Computed values

r2SCAN on HSE06 geometries gives the (N_O–Al_Hf) defect complex in ordered Hf0.5Zr0.5O2 (Pc) (polar orthorhombic phase, Hf and Zr in alternate (001) planes, charge -1, spin 1/2, on the O site with 2 Hf and 1 Zr at a mean 2.11 Å, about C1 symmetry, nucleus: Hf with 6 O at 2.02 to 2.32 Å and 1 N at 2.23 Å, 2.23 Å from the atom with the most spin) (remark: this charge is never the stable one) a spin density integrated over the atom's Voronoi cell of -0.008 electrons.
HISS predicts that the (F_i–C_Si) defect complex in quartz (SiO2) (P3221) (total magnetic moment 1 μB for q = -2 and 0 μB for q = -3) (remark: it has rearranged away from the named sites; the pair isn't bound at some charges; an unsure charge correction; this method missed its lab check) has a (-2/-3) triple acceptor level above the valence band of 8.13 eV and a (-2/-3) triple acceptor level below the conduction band of 0.85 eV.
r2SCAN+rVV10 predicts that the etch step *IrO2 + *O → IrO3(g) (the Ir is an adatom, and takes O from the terrace) on Ir(111) with 8.8 O per nm² on its terrace (1.02 nm² cell) (remark: not checked against measurements; a higher saddle may lie on the way; its electronic state is in doubt) has an E_a of 0.86 eV and an E_a,rev (from the adsorbed products) of 0.96 eV.
PBE0-D3(BJ)//ωB97X-D3(BJ) predicts that gaseous RhO3 (name: rhodium trioxide) (remark: the double hybrid and the other functionals disagree) has an adiabatic electron affinity (AEA) of 3.71 eV.
r2SCAN ΔSCF on r2SCAN+rVV10 geometries gives an F atom (bonded to B; accepting an H bond from N, accepting an H bond from O) of intact adsorbed BF3 on aminated monoclinic HfO2(001) with 3.8 × 10¹⁴ cm⁻² bridging NH2 and 3.8 × 10¹⁴ cm⁻² bridging OH (0.95 nm⁻² coverage) (remark: its lab check passed, but had no case like this; the surface is metastable, as it has a lower form) a binding energy E_b of the fluorine 1s level with respect to the vacuum level of the surface without adsorbates (calibrated to one measured line) of 690.68 eV.
r2SCAN ΔSCF on HSE06 geometries predicts that an N atom (bonded to 3 Si at 1.70 to 1.78 Å; 1.8 Å from the defect's centre; 3.7 Å into the amorphous Si3N4 from the interface at the N face (000-1) of Al0.25Ga0.75N) at a Si dangling bond (backed by three N) (charge 0; spin moment 1 μB; 5.1 Å into the amorphous Si3N4 from the interface at the N face (000-1) of Al0.25Ga0.75N) in a stack of Si3N4 on the polar planes of Al0.25Ga0.75N (remark: atoms' shifts narrowly missed their lab check; one small model of the interface; the mean of any spin-split line; includes this model's interface dipole) has a N 1s core-level shift relative to the mean binding energy inside defect-free Al0.25Ga0.75N of 0.02 eV.
r2SCAN+rVV10 predicts that one NH3 molecule in amorphous phase of TiSi2O6 (lowest-energy site in one cell, centered 2.16 Å from the nearest atom of the pristine glass, shortest contact N–Ti 2.27 Å) (remark: not checked against measurements; a learned potential made the glass; bonds of the glass change) has an incorporation energy E_inc (free-gas reference, negative means bound) of -1.08 eV and a zero-point energy correction to the solution energy of 0.12 eV.
RPBE at r2SCAN's lattice gives the (H_i–B_C) defect complex in 3C-SiC (3C structure, 0 charge state, C2v site symmetry) a length of the defect's B-H bond of 1.196 Å.
harmonic transition-state theory on optB88-vdW//rev-vdW-DF2 predicts that cleavage of AlCl3* into AlCl2* + Cl* on an Al3Ta(110) slab terminated by Al and pre-covered by 3.6 N(CH3)2 per nm² (lateral cell area: 1.4 nm²) (remark: the same calculation in rev-vdW-DF2 missed its lab check on clean surfaces' barriers; no saddle, and the path may rise further; may be too fast, as any rise to the separated fragments isn't counted) has a log10 k_fwd (s⁻¹) at 200 °C of 2.7, a log10 k_fwd (s⁻¹) at 300 °C of 4.4, a log10 k_fwd (s⁻¹) at 400 °C of 5.6 and a log10 of the probability of reaction per impinging gas molecule at 300 °C, provided the layer does not block it of 0.0.
HSE06 on r2SCAN+rVV10 geometries gives 2H-WSe2 (P63/mmc) substitutionally doped with oxygen to 6.7×10²⁰ cm⁻³ (2.08% of the selenium sites) (non-SOC calculation, bulk layered phase, ordered array of charge-neutral dopants, undoped lattice constants from r2SCAN+rVV10) (remark: not checked against measurements) an E_V(doped) − E_V(undoped) with the host cores aligned of 0.039 eV, a fraction of spectral weight preserved at the valence band edge of 97 %, a fraction of the valence band edge state on oxygen of 1.2 %, a shift of the conduction band minimum on doping, referenced to the host atomic cores of 0.044 eV, an unfolded spectral weight of the conduction band minimum of 96 % and an O share of the CB edge of 0.2 %.
r²SCAN predicts that Al2Pt (Fm-3m) (CaF2-type lattice, uniaxial strain perpendicular to (100), no lateral (Poisson) relaxation) has a minimum acoustic wave modulus ρv_min² (24% strain in tension) of 4.8 GPa.
PBEsol gives the band of the antisymmetric Si-C stretch of CH3 bonded to Si (mixed with the rock of CH3 bonded to Si; skeletal bend at Si bonded to two C and two O; one mode per cell) at the reacting site after the step O-H* + O-SiMe2(NMe2)* → (O)2SiMe2* + HNMe2 (earlier: SiMe2(NMe2)2 binds at O-H and loses NMe2 as HNMe2) on a-InGaZnO4 with 6.9 surface OH sites per nm² (A_cell = 1.2 nm²) (remark: one small patch, and a learned potential made the glass; the product may have lower forms) an average length of the bonds undergoing the stretching vibration of 1.872 Å.